Computed values

the aqueous oxidation of the Si-H bond of Si(OSiH3)3-H (a cluster model of silicon's native oxide) by H2O2 with HCl (3 extra explicit H2O, preassociated etchant at 1 mol/L, multistep oxidation) was studied in LC-ωPBE-D3(BJ)/SMD//B3LYP-D4 (remark: this method missed its lab check), where its Gibbs energy barrier at 25 °C (largest rise from the reactants or any minimum reached first) equals 137.3 kJ/mol and its log10 of the Eyring rate per bond in s⁻¹ (25 °C, 1 mol/L of preassociated etchant) equals -11.3.

a free pair of neutral magnesium and aluminum atoms (lowest-lying state found, unrestricted orbitals) was studied in scalar-relativistic LDA (remark: unlike r2SCAN's), where its net number of unpaired spins (2 Å apart) equals 1.

Within RPBE-D3//r²SCAN+rVV10, acetylacetone (enol) adsorbed on α-cristobalite SiO2(101) with 4.9 Si-CH3 per nm² (intact molecule, surface coverage 0.61 nm^-2) (remark: not checked against measurements; at best metastable, as a reacted form is lower in r2SCAN+rVV10) is found to have an adsorption energy (negative if bound) of -0.41 eV.

Within HSE06 on r²SCAN geometries, an O atom (bonded to 2 In, 1 Ga and 1 Zn; 3.45 Å from the defect) at interstitial H (charge -1; as H on metal; nearest metals Zn at 1.6 Å, Zn at 1.7 Å, Ga at 3.1 Å, In at 3.3 Å and In at 3.3 Å) in amorphous In-Ga-Zn-O (In:Ga:Zn = 3:1:2) (remark: such values missed their lab check; a learned potential made the glass; usually not the lowest form at this charge) is found to have a quadrupole coupling C_Q of ¹⁷O of 2.13 MHz.

An O atom (bonded to 3 In and 1 Zn; 3.04 Å from the defect) at interstitial H (charge +1; as a hydroxyl; nearest metals Zn at 2.3 Å, In at 2.6 Å, Ga at 2.7 Å, In at 2.7 Å and In at 2.9 Å) in amorphous In-Ga-Zn-O (In:Ga:Zn = 4:1:1) was studied in LAK on r²SCAN geometries (remark: such values missed their lab check; a learned potential made the glass; includes a lasting rearrangement of the glass), where its quadrupole coupling C_Q of ¹⁷O equals -1.71 MHz.

Within rev-vdW-DF2 on r²SCAN+rVV10 geometries, the reaction Al-O + H2O → Al-OH + H-O of one molecule with one Al-O bond in a-Al2SiO5 (one 1.7 Å bond screened for low saddle-point and product energies, nearest neighbours 4 O for the attacked Al and 2 Al for the leaving O, whose bond angle is 126°) (remark: barely checked against measurements; a learned potential made the glass; other bonds change too; probably about 0.2 eV too low, to judge by coupled cluster on molecules; the search is unsure in glasses with a metal; includes the molecule's move from another atom, where it may react more easily; next to no barrier is left with zero-point energy; the attacked bond doesn't fully break) is found to have an activation barrier (from the molecule's lowest state beside the bond) of 0.04 eV.

Within r²SCAN+rVV10//rev-vdW-DF2, the elementary step B2* → 2 B* on NiSi(111) with mixed Ni/Si termination (remark: the same calculation in rev-vdW-DF2 missed its lab check; the saddle has no imaginary mode on a rigid slab; the barrier may be too low, as DFT didn't follow the whole path) is found to have an activation barrier from the adsorbed reactant of 0.43 eV.

naldrettite (Pd2Sb) (relaxed using the r2SCAN functional, a the shortest axis and b the longest) was studied in HSE06 + Boltzmann transport with a constant mean free path (remark: not checked against measurements), where its transverse orbital magnetoresistance Δρ/ρ (averaged over three axes, with field times mean free path at 100 T nm) equals 2.5 %, its transverse orbital magnetoresistance Δρ/ρ (averaged over three axes, with field times mean free path at 1000 T nm) equals 93 %, its longitudinal orbital magnetoresistance Δρ/ρ (averaged over three axes, with field times mean free path at 100 T nm) equals 1.0 % and its longitudinal orbital magnetoresistance Δρ/ρ (averaged over three axes, with field times mean free path at 1000 T nm) equals 19 %.

An O atom (neighbours Zn at 1.87 Å (which has 4 O), Zn at 1.99 Å (5 O), In at 2.02 Å (5 O); 3.66 Å from the defect) at an O vacancy holding one H (charge -1; as H on metal; the missing O was bonded to 1 Ga and 2 Zn; nearest metals Zn at 1.8 Å, Zn at 2.5 Å, Ga at 2.7 Å, Zn at 3.4 Å and Ga at 3.8 Å) in underdense amorphous InGaZnO4 of density 5.53 g/cm³ was studied in LAK ΔSCF on r²SCAN geometries (remark: not checked against measurements; a learned potential made the glass; metals trap two of the electrons, and in HSE06 such forms are almost never as stable as charge +1; without the cell's charged background, about 0.2 eV higher per unit of positive charge), where its core-level O 1s binding-energy shift (relative to its element's mean in the defect-free film) equals -1.05 eV.

W adatom on free-standing 1H-MoS2 monolayer with a θ = 21.8° 5-7 tilt GB featuring Mo-Mo bonds was studied in rev-vdW-DF2 on r²SCAN+rVV10 geometries (remark: not checked against measurements; a trap on the path costs more to leave; leaving the opening costs more), where its barrier to pass through the sheet from where it lands equals 0.41 eV.

Within DFT (r2SCAN), Sb substituting for Si at the (211) twin boundary in C11b WSi2 (one solute atom per 0.85 nm²) (remark: not checked against measurements) is found to have a segregation energy from a substitutional site in bulk WSi2 (negative if bound) (most stable site) of -1.24 eV.

the asymmetrical tilt grain boundary Σ3 (331)/(5 5 11), rotation axis [1-10], in fcc Al was studied in PBEsol + Landauer transport (remark: the same calculation in r2SCAN missed its lab check), where its specific resistance equals 0.208 fΩ m², its mean electron reflection probability (incident from the (331) grain) equals 22.3 %, its mean electron reflection probability (incident from the (5 5 11) grain) equals 24.7 % and its Landauer conductance per area equals 1.129 ×10¹⁵ S/m².